Calculated properties

| formula | case | method | remark | result |
|---|---|---|---|---|
| interstitial H in amorphous In-Sn-Zn oxide (In:Sn:Zn = 3:1:2) | mean over samples | DD-PBE0 + transition-state theory with r2SCAN prefactors | a learned potential made the glass; the activation energy is too high, to judge by measurements on In-Ga-Zn oxides | activation energy of the defect's diffusivity (charge +1, 100 to 400 °C) 1.09 eV |
| pre-reactive complex for the protonolysis reaction MoCl<sub>4</sub> + H<sub>2</sub>O<sub>2</sub> → Mo(OOH)Cl<sub>3</sub> + HCl in the gas phase | triplet multiplicity | ωB97M-V//ωB97X-D3(BJ) | not checked against measurements | enthalpy at 298 K relative to the separated reactants -61.1 kJ/mol |
| aqueous conversion of [Hf(H3SiO4)2(OH)4]²⁻ (octahedral, singlet, ligand bound by 2 O, protonated at O ×6) to [Hf(H2SiO4)(H3SiO4)(OH)3]²⁻ (octahedral, singlet, ligand bound by 3 O, protonated at O ×5) | balanced by liquid water; ligand, in any protonation state: silicate | r2SCAN-D4/SMD//B3LYP-D4 with no outer waters | not checked against measurements | standard Gibbs energy change at 25 °C 20.0 kJ/mol |
| amorphous 2:1:2 indium-gallium-zinc oxide | In atom (bonded to 5 O; 2.58 Å from the defect) at an O vacancy (charge +2; the missing O was bonded to 1 In, 1 Ga and 2 Zn; nearest metals Ga at 2.1 Å, Zn at 2.4 Å, In at 2.6 Å, Zn at 2.8 Å and In at 3.1 Å) | HSE06 on r2SCAN geometries | such values missed their lab check, which had only other elements; a learned potential made the glass; includes a lasting rearrangement of the glass | quadrupole coupling C_Q of ¹¹⁵In 192 MHz |